Q: What does PBEsol give for Ti3LiAl2 in Cmmm?
A: The longitudinal acoustic velocity (polycrystalline average) is 6.499 km/s, the isotropic aggregate VS is 3.392 km/s and the Debye temperature from elastic constants is 451.1 K.

Q: What does HSE06 give for Na2CdZnF6 in Fm-3m (remark: without LO-TO splitting)?
A: The highest phonon wavenumber at q = 0 (without LO–TO splitting) is 554 1/cm.